ωB97X-D3(BJ) gives gaseous PtH(GeH3)(CH3)2 (remark: a species has a lower, rearranged form) a net dipole moment of 0.96 D.
ωB97X-D3(BJ) predicts that gaseous MoO((CH3)3CNH)F3 has a net dipole moment of 5.94 D.
ωB97X-D3(BJ) predicts that gaseous Re(OOH)Cl4 has a net dipole moment of 1.02 D.
ωB97X-D3(BJ) gives gaseous IrH(CH3O)Cl(CO)2 a net dipole moment of 3.01 D.
ωB97X-D3(BJ) predicts that gaseous WH(N(CH3)2)Cp2 has a net dipole moment of 1.98 D.
ωB97X-D3(BJ) predicts that gaseous Ta(OH)3Cl2 has a net dipole moment of 2.68 D.
ωB97X-D3(BJ) gives gaseous V(SiHCl2)Cl3 a net dipole moment of 0.76 D.
ωB97X-D3(BJ) gives gaseous Rh((CH3)3CNH)(PF3)2 a net dipole moment of 2.09 D.
ωB97X-D3(BJ) predicts that gaseous Al(CH3C(O)O)(CH3)Cl has a net dipole moment of 3.88 D.
rev-vdW-DF2 predicts that gaseous Sm(C2H12B2N)3(thf) (C2H12B2N has SMILES [BH3-][N+]([BH3-])(C)C) (from the crystal with space group Pca21, 8 formula units per primitive cell) has a permanent electric dipole moment (μ) of 4.28 D, a mean Sm–O bond distance of 2.515 Å and a mean Sm–B bond distance of 2.826 Å.
ωB97X-D3(BJ) predicts that gaseous TaH2(CH3C(O)O)Cp2 has a net dipole moment of 2.87 D.
ωB97X-D3(BJ) gives gaseous RhH(Me-amd)(GeH3)(CO)2 (Me-amd: N,N'-dimethylacetamidinate) a net dipole moment of 3.55 D.